Computed values

formula  case  method  smallest adsorbate–inhibitor H–H separation [Å]  z-position of the precursor Ru relative to the top heavy atom of the undisturbed layer [Å]  sum of the Bader net atomic charges over the adsorbed molecule [e]
bare Ru(0001)  bis(ethylcyclopentadienyl)ruthenium adsorbed on a full inhibitor layer of acetone (bound by acetone → C3H5O* + ½ H2; 4.4 per nm²), less one molecule per cell,, 1.57 nm² cell  r2SCAN+rVV10  2.07  1.8  -0.02